First-principles data

compound & symmetry & system & theory & remark & result \\
\hline
amorphous SiO2 with 4.1 OH per nm² & - & reaction [C4H12NSi]* + Ru(PhEt)(Et-chd) → [C4H12NSi]Ru(PhEt)* + Et-chd (Ru(PhEt)(Et-chd) = (1-ethyl-1,4-cyclohexadiene)(ethylbenzene)ruthenium) at a full inhibitor layer of bis(dimethylamino)dimethylsilane (bound by SiMe2(NMe2)2 + H* → SiC4H12N* + C2H7N; 2.1 per nm²), 1.45 nm² cell & r2SCAN+rVV10 & not checked against measurements; a spectator ligand has slipped on or left its metal; from a constrained structure, not a true saddle; one patch of a glass that a learned potential made; the slab has a lower form; the true top may be higher & transition-state energy (relative to the separated reactants) 2.58 eV; activation barrier (from the adsorbed state) 3.44 eV \\
monoclinic HfZrO$_{4}$ & Pc, #7 & Ga$_\text{Hf}$–N$_\text{O}$ complex, polar orthorhombic phase, Hf and Zr in alternate (001) planes, charge -2, on the O site with 2 Hf at 2.12 to 2.24 Å and 2 Zr at 2.15 to 2.26 Å, atom: Ga with 4 O at 1.94 to 2.30 Å and 1 N at 1.95 Å, part of the defect & r2SCAN ΔSCF & such values missed their lab check, which had only other elements & core-level Ga 2p binding-energy shift (relative to Ga on Hf's site at charge -1) -0.42 eV; initial-state part of the Ga 2p shift (relative to Ga on Hf's site at charge -1) -0.25 eV; final-state (screening) part of the Ga 2p shift (relative to Ga on Hf's site at charge -1) -0.17 eV \\
clean molybdenum (110) versus OH-terminated amorphous SiO$_{2}$ (4.1 OH/nm²) & - & initial uptake of bis(tert-butylimido)bis(dimethylamido)molybdenum after the inhibitor acetylacetone (enol) (100 Pa; a layer with a one-molecule gap in each cell wherever it stays), under 10 Pa of precursor & transition-state theory on optB88-vdW//r2SCAN+rVV10 (no better than guessing on published processes) & r2SCAN+rVV10 missed its lab check on sticking probabilities; first steps on ideal surfaces, not a film's selectivity; one patch of a glass that a learned potential made; the limits are for a further step that takes 1 s or no time; the slab has a lower form; this approach missed its lab check on selectivity; uptake on Mo(110) may be too low; uptake on SiO2 may be too high & lower limit of log10 of the uptake rate on Mo(110) over that on SiO2 (350 °C) -18.8; upper limit of log10 of the uptake rate on Mo(110) over that on SiO2 (350 °C) -16.8 \\
gaseous InHF2⁺ & - & doublet, rearranged, cation of: difluorohydridoindium & ωB97X-D3(BJ) & - & Hirshfeld charge on the In atom 1.04 e; Hirshfeld charge on the H atom 0.30 e; least positive Hirshfeld charge on one F atom -0.26 e; most positive Hirshfeld charge on one F atom -0.09 e; Hirshfeld spin population on the In atom 0.79; Hirshfeld spin population on the H atom 0.00 \\
transition state of the gas-phase ligand exchange CoCp2 + AlCl3 → CoCpCl + AlCpCl2 & - & doublet path, step 2 of 2 & ωB97X-D3(BJ) & spin-contaminated & magnitude of the imaginary frequency 78 cm-1; Co-Cl distance (additional bond between the two reactants) 2.51 Å; Co-Cl Mayer bond order (additional bond between the two reactants) 0.35; total Hirshfeld charge on the first reactant's atoms 0.12 e; net spin population on the first reactant's atoms 0.96 \\
surface step BH$_{3}$* + F* → BH$_{2}$* + HF* on the (110) face of molybdenum & - & - & r2SCAN+rVV10//rev-vdW-DF2 & the same calculation in rev-vdW-DF2 missed its lab check & activation barrier from the separately adsorbed reactants 1.88 eV \\
wurtzite-structure GaN with 12.5% of its cation sites occupied by Sc & - & fully relaxed, one Ga$_{42}$Sc$_{6}$N$_{48}$ SQS, lowest unconstrained polarization switching pathway found for 48 f.u. & r2SCAN & not checked against measurements & switching barrier 100.4 meV per formula unit \\
pyrite-type RhSe$_{2}$ & Pa$\bar{3}$, #205 & r2SCAN-optimized geometry & HSE06 & - & mean Fermi velocity 4.49 ×10⁵ m/s \\
the gas-phase dissociation HfCl3(Me-amd)⁻ → HfCl3 + Me-amd⁻ & - & Me-amd: N,N'-dimethylacetamidinato & ωB97M-V//ωB97X-D3(BJ) & not checked against measurements & dissociation energy at 0 K 4.01 eV \\
*COOH → *CO$_{2}$ + *H on the Co/Si-terminated CoSi(100) facet & - & - & rev-vdW-DF2 & not checked against measurements & reaction energy (each species adsorbed separately) 0.22 eV \\
reaction TiF$_{4}$(OH$_{2}$)(g) + e⁻ → TiF$_{3}$(OH$_{2}$)⁺(g) + F⁻(g) + e⁻ & - & - & ωB97M-V//ωB97X-D3(BJ) & not checked against measurements & thermochemical threshold energy at 0 K 9.60 eV \\
Si(OCH$_{3}$)$_{3}$(CH$_{2}$CH$_{2}$CH$_{3}$) + H$_{2}$O → Si(OH)(OCH$_{3}$)$_{2}$(CH$_{2}$CH$_{2}$CH$_{3}$) + CH$_{3}$OH (in water) & - & 1 M undissociated species in pure water, implicit solvent only & PBE0-D3(BJ)/SMD//B3LYP-D4 & checked against only a few measurements & Gibbs energy of reaction at 25 °C -9.7 kJ/mol \\
gas-phase dissociative electron attachment e⁻ + InH3(NMe3) → InH2(NMe3)⁻ + H & - & - & B2GP-PLYP-D3(BJ)//ωB97X-D3(BJ) & not checked against measurements & thermochemical threshold energy at 0 K 2.30 eV \\
cubic AlSb & F$\bar{4}$3m, #216 & indium replacing aluminum at the intrinsic stacking fault on the (111) plane, q = 0 & HSE06 on r2SCAN geometries (VASP) & not checked against measurements & segregation energy (on the site nearest the fault plane, negative if bound) -0.014 eV \\
*AlH$_{2}$(CH$_{2}$CHCH$_{2}$) → *AlH(CH$_{2}$CHCH$_{2}$) + *H on the Al/Rh-terminated RhAl(110) facet & - & - & harmonic transition-state theory on r2SCAN+rVV10//rev-vdW-DF2 & the same calculation in rev-vdW-DF2 missed its lab check on barriers & log10 of the forward rate constant in s⁻¹ (200 °C) 12.8; log10 of the forward rate constant in s⁻¹ (300 °C) 12.8; log10 of the forward rate constant in s⁻¹ (400 °C) 12.9; log10 of the backward rate constant in s⁻¹ (300 °C, per site at unit coverages) 12.0; log10 of the reaction probability per collision from the gas (300 °C) 0.0 \\
amorphous InGaZnO4 (cooled at 3 K/ps) & - & O atom (bonded to 2 Ga and 1 Zn; 3.36 Å from the defect) at interstitial H (charge -1; as H on metal; nearest metals Zn at 1.8 Å, In at 2.0 Å, Zn at 2.1 Å, Ga at 3.1 Å and Ga at 3.4 Å) & r2SCAN & such values missed their lab check; a learned potential made the glass; usually not the lowest form at this charge; includes a lasting rearrangement of the glass & quadrupole coupling C_Q of ¹⁷O 4.71 MHz; field-gradient asymmetry η 0.67 \\
layered hexagonal (held flat) AlN with Ca on 16.7% of the cation sites and Zr on 16.7% of the cation sites & - & stress-free, one quasi-random Al32Ca8Zr8N48 cell & HSE06 on r2SCAN+rVV10 geometries & not checked against measurements & energy relative to the wurtzite phase 160.9 meV per formula unit \\
cubic Al$_{3}$Sc & Pm$\bar{3}$m, #221 & Cl$_\text{i}$, minimum-energy position, for HCl decomposing to dissolved Cl and free H$_{2}$ & r2SCAN+rVV10 on rescaled r2SCAN geometries & not checked against measurements & solution energy (without zero-point energy) 4.18 eV; solution energy (with zero-point energy from r2SCAN) 4.17 eV \\
reaction RuCp2(g) + chd(g) → Ru(s) + C6H6(g) + 2 CpH(g) & - & chd: 1,3-cyclohexadiene & ωB97M(2) with measured sublimation enthalpies & the same calculation in ωB97M-V missed its lab check & reaction enthalpy at 298 K 0.61 eV \\
clean Si(001)-2×1 & - & band of the P-H stretch of PH2 bonded to Ge (one mode per cell) at the reacting site after the step PH3(g) → PH2* + H* (at the two atoms of one dimer (bare Ge and bare Ge)), 2.4 nm² cell & PBEsol & not checked against measurements; the product may have lower forms & infrared intensity (per cell, field normal to the surface) 0.1 km/mol \\
a-In–Ga–Zn–O with cation ratio In:Ga:Zn = 2:1:1 & - & In atom (bonded to 6 O; 3.04 Å from the defect) at interstitial H (charge -1; as a hydroxyl; nearest metals Ga at 2.4 Å, In at 2.5 Å, In at 2.6 Å, Zn at 2.7 Å and In at 3.0 Å) & r2SCAN & not checked against measurements; a learned potential made the glass; it may ionize in a larger cell; metals trap two of the electrons, and in HSE06 such forms are almost never as stable as charge +1; without the cell's charged background, about 0.2 eV higher per unit of positive charge; with the core hole its sign may differ & initial-state In 1s binding-energy shift (relative to its element's mean in the defect-free film) 0.03 eV; initial-state In 1s binding-energy shift (relative to the same atom without the defect) -0.08 eV \\
SiGe (F-43m) with In on 3.12% of the Ge sites (7.3×10²⁰ cm⁻³) & - & ordered alloy, periodic array of neutral dopants, at the undoped r2SCAN lattice, no spin-orbit coupling & TASK on r2SCAN geometries & not checked against measurements & number of free holes per dopant 1 \\
gas-phase reaction Hf(OiPr)4 + HF → HfF(OiPr)3 + iPrOH & - & - & transition-state theory on r2SCAN-D4//PBE0-D3(BJ) & not checked against measurements; the saddle lies below the separated products; the reactants first form a complex; the barrier from the reactants' complex may be much higher & log10 of the rate per molecule in s⁻¹ under 100 Pa of the co-reactant (200 °C) 6.9; log10 of the rate per molecule in s⁻¹ under 100 Pa of the co-reactant (300 °C) 5.9; log10 of the rate per molecule in s⁻¹ under 100 Pa of the co-reactant (400 °C) 5.2 \\
orthorhombic Si$_{2}$N$_{2}$O & Cmc2$_{1}$, #36 & Va$_\text{N}$, charge state 0, total spin 1/2, approximate point group C1 & r2SCAN on HSE06 geometries & a lower, rearranged state exists; the state is in doubt & net spin on all the N atoms 0.18 electrons; net spin on all the O atoms 0.09 electrons; net spin on all the Si atoms 0.72 electrons \\